First-principles data

Calculations on CaMo₂O₁₀P₂ [C2/c] with r²SCAN+U yield a mean Bader charge (Ca) of 1.71 e, a mean Bader charge (Mo) of 2.38 e, a mean Bader charge (P) of 3.88 e and a mean Bader charge (O) of -1.42 e.
Calculations on SnZn₄Au₄ [I4/m] with r2SCAN meta-GGA yield a mean Bader charge (Au) of -0.59 e, a mean Bader charge (Zn) of 0.47 e and a mean Bader charge (Sn) of 0.51 e.
Calculations on Zr₂PdAgF₁₁ [C2/m] with r2SCAN meta-GGA yield a mean Bader charge (Ag) of 0.85 e, a mean Bader charge (Pd) of 1.42 e, a mean Bader charge (Zr) of 2.89 e and a mean Bader charge (F) of -0.73 e.
Calculations on Rh₂ZrY [P4/mmm] with r2SCAN meta-GGA yield a mean Bader charge (Y) of 1.60 e, a mean Bader charge (Zr) of 1.64 e and a mean Bader charge (Rh) of -1.62 e.